With HSE06-D3(BJ)//r2SCAN+rVV10, we obtain for the reaction H* → H(g) (desorption of a radical) at a surface N adatom on InN(0001)-(2×2):H with N adatoms (1.30 nm² cell) (remark: not checked against measurements) an E$_{desorption}$ of 4.86 eV. Calculations on the reaction Al(CH3)2* → AlCH3* + CH3(g) (desorption of a radical) at a surface As atom on otherwise clean InAs(110) surface (1.57 nm² cell) with r2SCAN+rVV10 (remark: not checked against measurements) yield an E$_{desorption}$ of 2.77 eV. Calculations on the reaction Cl* → Cl(g) (desorption of a radical) at a surface Ga atom on otherwise clean GaAs(001)-c(4×4)α (a neighbouring As bears nothing, the dimer is the middle one of its block, 1.28 nm² cell) with HSE06-D3(BJ)//r2SCAN+rVV10 (remark: not checked against measurements; its electronic state is in doubt) yield an E$_{desorption}$ of 3.00 eV. Calculations on the reaction Cl* → Cl(g) (desorption of a radical) at a surface C atom on diamond (111) (H-terminated apart from the reacting site) (a neighbouring C bears H, 0.88 nm² cell) with RPBE//r2SCAN+rVV10 (remark: not checked against measurements) yield an E$_{desorption}$ of 3.15 eV. Calculations on the reaction SiH3* → SiH3(g) (desorption of a radical) at a surface C atom on diamond (111) (H-terminated apart from the reacting site) (a neighbouring C bears H, 0.88 nm² cell) with HSE06-D3(BJ)//r2SCAN+rVV10 (remark: not checked against measurements) yield an E$_{desorption}$ of 3.29 eV. Calculations on the reaction H* → H(g) (desorption of a radical) at a surface In atom on otherwise clean 2×2-reconstructed InP(111)A (a neighbouring P bears nothing, 1.80 nm² cell) with r2SCAN+rVV10 (remark: not checked against measurements) yield an E$_{desorption}$ of 1.42 eV. With rev-vdW-DF2//r2SCAN+rVV10, we obtain for the reaction H* → H(g) (desorption of a radical) at a surface In atom on otherwise clean InSb(110) surface (a neighbouring Sb bears nothing, 1.80 nm² cell) (remark: not checked against measurements) an E$_{desorption}$ of 1.58 eV.